DFT results

LDA predicts that Mo1 N2 Ti1 (10-10) in P-3m1, trigonal (4.9 Å film) has a mean nearest-neighbour (NN) spacing of 2.019 Å, a slab thickness between the outermost nuclei of 3.609 Å and a shortest interatomic distance of 1.940 Å. SevenNet-l3i5 (machine-learned potential) gives the point defect H<sub>i</sub><sup>0</sup> in Mo7 N8 Ti1 in P3m1, trigonal (32-atom cell, from the pure elements) a formation energy E<sub>f</sub> of 1.57 eV. SevenNet-0 (machine-learned potential) gives scheelite lanthanum niobate (001) (11.5 Å film) a surface energy σ of 0.63 J/m². r²SCAN+rVV10 gives the point defect O<sub>i</sub><sup>0</sup> in scandia in R-3c, rhombohedral (40-atom cell, O-rich) (remark: doubtful: it includes the strain energy of another functional's geometry) a formation energy E<sub>f</sub> of 1.26 eV. SevenNet-0 (machine-learned potential) predicts that LuVSe4 in I41/amd has a Γ-point frequency of the computational cell's topmost phonon branch of 346.6 1/cm. r2SCAN gives the point defect B<sub>C</sub> in Nb<sub>2</sub>CSn MAX phase (1 in 8) a length of lattice vector a of 3.273 Å, a unit cell dimension c of 13.78 Å, a ⟨d<sub>NN</sub>⟩ (dopant site, 6-fold coordination) of 2.240 Å and a relative variation of the volume per atom of 0.407 %. r2SCAN predicts that the point defect Se<sub>S</sub> (site 1 of 5) in ordered Mg<sub>0.4</sub>Zn<sub>0.6</sub>S in Cm, monoclinic (1 in 15) has a computed largest gap near E<sub>F</sub> of 2.886 eV and a computed E<sub>LUMO</sub> − E<sub>HOMO</sub> of 2.886 eV. In experiments on AlN (P63mc), the ionisation energy is 9.5 eV (air-exposed epitaxial film, unchanged after sputter and anneal, synchrotron ARUPS). HSE06 predicts that B1 aluminum nitride (001) (6.1 Å film) has an E<sub>vac</sub> − E<sub>VBM</sub> of 5.66 eV. PET-MAD-S 1.6 (machine-learned potential) predicts that Sb substituting for Sn in ZrSnTe4 in P-3m1 (1 in 4) (remark: doubtful: it includes the strain energy of another functional's geometry) has a substitution energy E<sub>sub</sub> of 0.33 eV. PBE predicts that Si4 Ti1 V1 (001) in P2/c, monoclinic (4.1 Å film) has a vacuum work function of 3.86 eV. optB88-vdW gives Zr substituting for Hf (6-fold site) in Hf2S2SeTe in P3m1 (1 in 8) a DOS near E<sub>F</sub> (about ±0.4 eV) of 0.177 states/eV per atom. PBEsol gives Fe3 Mn1 Ni1 Pt1 (110) in P4mm, tetragonal (3.6 Å film) a magnetic moment per atom of 2.29 μ_B/atom. MACE-MPA-0 (machine-learned potential) predicts that RuCoGeSi in P21 (remark: without LO-TO splitting) has a highest-frequency Γ mode without LO–TO splitting of 411 1/cm. PBEsol gives C2 Si1 Ti1 (11-20) in P6<sub>3</sub>mc, hexagonal (8.0 Å film) (remark: doubtful: it includes the strain energy of another functional's geometry) a surface energy σ of 1.97 J/m². r2SCAN predicts that the point defect Al<sub>Si</sub> in ordered Ge<sub>1.5</sub>Si<sub>1.5</sub>N<sub>4</sub> in P-6, hexagonal (1 in 6) (remark: doubtful: it includes the strain energy of another functional's geometry) has a substitution energy E<sub>sub</sub> of 1.31 eV. PBE gives the point defect H<sub>i</sub><sup>0</sup> in iron in I4/mmm, tetragonal (32-atom cell) a DOS near E<sub>F</sub> (about ±0.4 eV) of 1.251 states/eV per atom, a spin polarisation near the Fermi level of 1.35 %, a M<sub>tot</sub> per cell of 0.473 μ_B and a largest local magnetic moment (spin contribution) of 1.697 μ_B. PBE+D3(BJ) predicts that trigonal antimony triiodide has an orientationally averaged effective hole mass (harmonic average) of 1.365 m_e. PW91 predicts that Ge2 N8 Si1 Sn3 in Cm, monoclinic (remark: doubtful: it includes the strain energy of another functional's geometry) has a GeSi<sub>2</sub>N<sub>4</sub>–GeSn<sub>2</sub>N<sub>4</sub> mixing energy (R3m endmembers as reference) of 58.41 meV/atom. PBEsol predicts that the point defect Al<sub>Si</sub> in O7 Sc1 Si2 Y1 in C2, monoclinic (1 in 6) has a substitution energy E<sub>sub</sub> of 2.72 eV. vdW-DF-cx predicts that the point defect H<sub>i</sub><sup>0</sup> in As5 Bi3 in R3m, rhombohedral (32-atom cell) has a computed E<sub>LUMO</sub> − E<sub>HOMO</sub> of 0.000 eV. PBE+D3(BJ) gives a nanosheet of 3R-molybdenum diselenide in R3m, rhombohedral (3 layers) (remark: doubtful) an EA of 3.95 eV. RPBE predicts that ordered NiSi<sub>0.5</sub>Ge<sub>0.5</sub> (010) in Pmc2<sub>1</sub>, orthorhombic (11.5 Å film) has a DOS near E<sub>F</sub> (about ±0.2 eV) of 0.501 states/eV per atom. PBE gives S2 Se2 Te1 Zn5 (11-20) in R3m, rhombohedral (6.0 Å film) a computed energy band gap of 2.42 eV. r2SCAN gives Si substituting for Ga in AlGa3P4 in P-43m (1 in 12) a length of lattice vector a of 5.444 Å, a ⟨d<sub>NN</sub>⟩ (dopant site, 4-fold coordination) of 2.283 Å and a relative variation of the volume per atom of -0.848 %. MACE-MPA-0 (machine-learned potential) predicts that ordered ZrSi<sub>1.5</sub>Ge<sub>0.5</sub> in Pm, monoclinic has a ZrGe<sub>2</sub>–ZrSi<sub>2</sub> mixing energy (Cmcm endmembers as reference) of 2.533 meV/atom. r2SCAN predicts that ordered Sn<sub>0.2</sub>Si<sub>0.4</sub>Ge<sub>0.4</sub> in Cm, monoclinic has a mean Ge–neighbor distance (4 nearest neighbors) of 2.471 Å and a mean Si–neighbor distance (4 nearest neighbors) of 2.462 Å. PBEsol gives Ni1 Rh1 in P-6m2, hexagonal a length of lattice vector a of 2.619 Å, a unit cell dimension c of 4.131 Å, a density ρ of 10.93 g/cc, a mean nearest-neighbour (NN) spacing of 2.560 Å and a mean Ni–neighbor distance (12 nearest neighbors) of 2.590 Å. AM05 predicts that the point defect Sn<sub>Pb</sub><sup>0</sup> (next to 4 S and 2 Se) in Pb2 S3 Se3 Sn4 in Pm, monoclinic (24-atom cell, from the pure elements) (remark: doubtful: it includes the strain energy of another functional's geometry) has a formation energy E<sub>f</sub> of 0.19 eV. PBEsol predicts that Hf1 O6 Sn1 Sr2 in Pmna, orthorhombic has an average electron effective mass of 0.39 m_e. PBEsol predicts that H1 Sn1 V1 (11-20) in P-6m2, hexagonal (4.9 Å film) has a surface energy σ of 1.37 J/m². PBEsol predicts that BST50 in Pm, monoclinic has a length of lattice vector a of 3.961 Å, a b-axis length of 3.931 Å, a unit cell dimension c of 7.912 Å and a conventional-cell β of 90.14 deg. vdW-DF2 predicts that Co substituting for Ni in NiSi2 in Fm-3m (1 in 8) (remark: doubtful: it includes the strain energy of another functional's geometry) has a substitution energy E<sub>sub</sub> of -0.39 eV.